Zn4S3Te [Pm] | DFT (PBEsol) | density 4.748 g/cm³ | mean distance to the nearest neighbour 2.353 Å | lattice constant a 6.413 Å | lattice constant b 3.910 Å | lattice constant c 6.770 Å | β of the conventional cell 90.10 °
Ge₂AlTaO₆ [#148], ordered R3̄ structure with 0% unlike-atom pairs | rev-vdW-DF2 | density 5.894 g/cm³ | mean distance to the nearest neighbour 1.996 Å | lattice constant a 5.107 Å | lattice constant c 33.62 Å
cubic CsPbBr₃ [#221], uniaxial strain ε = +1% along [110] | r2SCAN meta-GGA | density 4.574 g/cm³ | mean distance to the nearest neighbour 3.214 Å | shortest distance from Cs to its first shell of neighbours 4.173 Å | longest distance from Cs to its first shell of neighbours 4.245 Å | mean transverse strain -0.368 %; vs observed: unstrained CsPbBr3 (orthorhombic, Pnma): density = 4.86 g/cm³
normal spinel MgAl₂O₄, -1.5% (110) biaxial strain | HSE06 hybrid DFT | density 3.659 g/cm³ | mean distance to the nearest neighbour 1.901 Å | shortest distance from Al to its first shell of neighbours 1.895 Å | longest distance from Al to its first shell of neighbours 1.914 Å | strain normal to the (110) plane 0.974 %; vs observed: unstrained MgAl2O4 (spinel, Fd-3m): density = 3.58 g/cm³
RbCuGe₂ [#131] | HSE06 hybrid DFT (remark: doubtful: two programs disagree under PBEsol) | density 2.590 g/cm³ | mean distance to the nearest neighbour 2.658 Å | lattice constant c 8.538 Å
CoCu₇ [#187] | r2SCAN meta-GGA | density 8.382 g/cm³ | mean distance to the nearest neighbour 2.353 Å | lattice constant a 4.003 Å | lattice constant c 7.192 Å | mean distance from the Co site to its 11 nearest neighbours 2.486 Å
Pt4Ni5 [C2/m], spins alternating (010) planes | DFT (PBEsol) (remark: doubtful: the run may have ended in a false, metastable or unconverged electronic or spin state) | density 15.78 g/cm³ | mean distance to the nearest neighbour 2.568 Å
purple plague (AuAl2) [Fm-3m], +2% uniaxial strain along [110] | r2SCAN meta-GGA | density 7.644 g/cm³ | mean distance to the nearest neighbour 2.599 Å | shortest distance from Al to its first shell of neighbours 2.599 Å | longest distance from Al to its first shell of neighbours 2.614 Å | mean transverse strain -0.640 %; vs observed: unstrained AuAl2 (fcc, Fm-3m): density = 7.71 g/cm³ (X-ray density from lattice constant)